Calculated properties

Tetrakis(tert-butoxo)hafnium adsorbed on a full inhibitor layer of acetic acid (bound by AcOH + NH2* → C2H3O2* + NH3; 4.3 per nm²) on amorphous Si3N4 with 4.3 NH2 and 4.3 NH per nm² (1.16 nm² cell) was studied in rev-vdW-DF2//r²SCAN+rVV10 (remark: not checked against measurements; crowded by its periodic images; one patch of a glass that a learned potential made; the slab has a lower form), where its molecular E_ads, negative for exothermic adsorption equals -0.76 eV.
Within HSE06 ΔSCF on r²SCAN+rVV10 geometries, a C atom (in C7H12HfNS; bonded to 3 H and N; one of 2 alike) of the adsorbed product of the step O-Hf(C5H5)(NMe2)2* + H2S → O-Hf(C5H5)(NMe2)(SH)* + HNMe2 (earlier: HfCp(NMe2)3 binds at O-H and loses NMe2 as HNMe2) on hydroxylated α-cristobalite SiO2(101) (single silanols, 4.9 OH/nm²) (adsorption density 0.61 nm⁻²) (remark: its lab check passed, but had no case like this; the product may have lower forms) is found to have a C 1s binding energy (referenced to the vacuum level of the adsorbate-free surface, calibrated to one measured line) of 291.05 eV.
Within HSE06 + Boltzmann transport with a constant mean free path, CuBi intermetallic in Pmma (r2SCAN-relaxed structure, b < a < c) (remark: the same calculation in r2SCAN missed its lab check; without dispersion, so weakly bound layers or chains may lie too far apart; so anisotropic that a polycrystal's value can lie far from the mean) is found to have an apparent carrier concentration from the magnitude of the mean Hall coefficient at 295 K of 4.85 ×10²² cm⁻³ and a Hall mobility per nm of mean free path at 295 K of 0.671 cm2/V·s.
Within ωB97M-V//ωB97X-D3(BJ), the gas-phase ion-pair formation e⁻ + Hf(NEtMe)2 → Hf(NEtMe)⁺ + NEtMe⁻ + e⁻ (remark: not checked against measurements) is found to have a thermochemical reaction threshold ΔE(0 K) of 9.03 eV.